Simulation summary

EtSH adsorbed on bare 4H-SiC(11-20) (coverage 0.93 per nm², intact) was studied in r²SCAN+rVV10 (remark: at best metastable, as a reacted form is lower in r2SCAN+rVV10), where its closest bonding distance of adsorbate S to surface Si equals 2.34 Å, its largest Δd(S-C) on adsorption equals 0.013 Å and its largest Δd(S-H) on adsorption equals 0.010 Å.